Calculated properties

Crystal & Space group & Theory & Calculated band gap [eV] \\
\hline
BaPbZr2O6 & Amm2 & HSE06@PBE & 5.2 \\